r2SCAN+rVV10 run on unsupported ultrathin film of rutile-phase TiO2 (P42/mnm) consisting of 6 cation planes parallel to (100), at +2% biaxial strain, bare (remark: not checked against measurements) finished: magnitude of the lateral cation–anion polar displacement at the film's mid-thickness = 0.121 Å, magnitude of the out-of-plane cation–anion polar displacement at the film center = 0.000 Å